| formula | space group | theory | result |
|---|---|---|---|
| Na$_{2}$Mg(PO$_{4}$)F | Pbcn | r²SCAN | mean Bader basin volume (Na) 8.3 Å³; mean Bader basin volume (Mg) 4.6 Å³; mean Bader basin volume (P) 2.8 Å³; mean Bader basin volume (O) 16.6 Å³; mean Bader basin volume (F) 13.0 Å³ |
| Nb2O2(SO4)3 | Pna21 | r²SCAN | mean Bader basin volume (Nb) 9.8 Å³; mean Bader basin volume (S) 3.4 Å³; mean Bader basin volume (O) 16.2 Å³ |
| MgRuZn2 | P4/mmm | r²SCAN | mean Bader basin volume (Mg) 5.3 Å³; mean Bader basin volume (Ru) 21.0 Å³; mean Bader basin volume (Zn) 15.5 Å³ |
| Cr$_{2}$P$_{2}$O$_{7}$ (chromium(II) diphosphate) | C2/m | r2SCAN+U | mean Bader basin volume (Cr) 11.6 Å³; mean Bader basin volume (P) 2.7 Å³; mean Bader basin volume (O) 14.4 Å³ |
| BaPd4BiAs2 | P4/mmm | r²SCAN | mean Bader basin volume (Ba) 27.2 Å³; mean Bader basin volume (Pd) 20.4 Å³; mean Bader basin volume (Bi) 22.9 Å³; mean Bader basin volume (As) 23.5 Å³ |
| Fe2PdCl8 | C2/m | r2SCAN+U+rVV10 | mean Bader basin volume (Fe) 11.3 Å³; mean Bader basin volume (Pd) 17.4 Å³; mean Bader basin volume (Cl) 30.8 Å³ |
| MgAu$_{7}$Al$_{2}$ | I4/mmm | r²SCAN | mean Bader basin volume (Mg) 5.7 Å³; mean Bader basin volume (Au) 23.3 Å³; mean Bader basin volume (Al) 5.5 Å³ |
| Sr$_{2}$Rh$_{4}$AuSn$_{3}$ | P$\bar{4}$m2 | r²SCAN | mean Bader basin volume (Sr) 18.6 Å³; mean Bader basin volume (Rh) 22.8 Å³; mean Bader basin volume (Au) 23.5 Å³; mean Bader basin volume (Sn) 21.9 Å³ |
| C$_{14}$H$_{13}$AuCl$_{2}$N$_{4}$O$_{2}$ | P$\bar{1}$ | r2SCAN+rVV10 | mean Bader basin volume (Au) 18.8 Å³; mean Bader basin volume (C) 9.1 Å³; mean Bader basin volume (O) 17.9 Å³; mean Bader basin volume (N) 12.9 Å³; mean Bader basin volume (H) 5.8 Å³; mean Bader basin volume (Cl) 29.6 Å³ |
| C$_{10}$H$_{16}$Br$_{6}$In$_{2}$P$_{2}$ | Pm | r2SCAN+rVV10 | mean Bader basin volume (In) 19.0 Å³; mean Bader basin volume (C) 12.3 Å³; mean Bader basin volume (P) 12.2 Å³; mean Bader basin volume (H) 6.8 Å³; mean Bader basin volume (Br) 42.2 Å³ |
| SrIrSb$_{2}$ | Immm | r2SCAN+rVV10 | mean Bader basin volume (Sr) 18.7 Å³; mean Bader basin volume (Ir) 25.3 Å³; mean Bader basin volume (Sb) 27.3 Å³ |
| Sc$_{6}$CoRh$_{5}$ | Cmmm | r²SCAN | mean Bader basin volume (Sc) 10.2 Å³; mean Bader basin volume (Co) 19.0 Å³; mean Bader basin volume (Rh) 23.3 Å³ |